Calculations on Sn(NMe2)4 adsorbed on fluorinated rutile TiO2(110), with 5.2 terminal F and 5.2 bridging F per nm² (molecularly adsorbed at 0.87 per nm²) with r²SCAN+rVV10 (remark: the gap nearly closes, so it's sensitive to the cell and method; the surface is metastable, as it has a lower form) yield a shortest bond from adsorbate Sn to surface F of 2.10 Å, a largest change in Sn-N bond length on adsorption of 0.139 Å, a largest change in C-H bond length on adsorption of -0.014 Å and a largest change in C-N bond length on adsorption of -0.013 Å.